According to r2SCAN, the rhenium beryllium boride ReBeB₂ [P6̄m2] has a density ρ of 10.02 g/cc, an E_coh per atom of 6.13 eV atom⁻¹ and a total density of states (TDOS) at E_F of 0.28 per eV per atom.